Calculated properties

a-HfO₂ with an OH site density of 6.7 sites/nm², reaction O-H* + HfCp(OMe)3 → O-Hf(OMe)3* + CpH (HfCp(OMe)3 = (cyclopentadienyl)trimethoxohafnium) at a full inhibitor layer of aniline (bound by aniline + OH* → C6H6N* + H2O; 4.2 per nm²), less one molecule per cell,, 1.19 nm² surface unit cell
functional: optB88-vdW//r2SCAN+rVV10
remark: not checked against measurements; one patch of a glass that a learned potential made
reaction energy to the adsorbed products, relative to the separated reactants: -0.88 eV
reaction energy from the separated reactants to the separated products: -0.70 eV

bare TiN(100), reaction Ru(tmm)(CO)3 → Ru(tmm)(CO)2* + CO* (Ru(tmm)(CO)3 = tricarbonyl(trimethylenemethane)ruthenium) at a full inhibitor layer of 1,2-ethanedithiol (bound by ethanedithiol → C2H5S2* + ½ H2; 3.4 per nm²), 1.78 nm² cell
functional: optB88-vdW//r2SCAN+rVV10
remark: not checked against measurements; the reference layer relaxed to a lower form
reaction energy to the adsorbed products, relative to the separated reactants: 0.15 eV

hydroxylated α-cristobalite SiO₂(101) (4.9 single silanols/nm²), reaction O-H* + Ru(PhEt)(Et-chd) → O-Ru(Et-chd)(PhEt·H)* (Ru(PhEt)(Et-chd) = (1-ethyl-1,4-cyclohexadiene)(ethylbenzene)ruthenium), 1.63 nm² surface unit cell
functional: ωB97M-V//r2SCAN+rVV10
remark: not checked against measurements
reaction energy to the adsorbed products relative to the separated reactants (annealed surface): -0.38 eV